{"compound": "CrCuBaTeS2", "space_group": "No. 11", "method": "HSE06", "remark": "doubtful: it includes the strain energy of another functional's geometry", "energy of mixing from BaCuCrTe3 and BaCuCrS3 in the P21/m structure [meV/atom]": 40.36}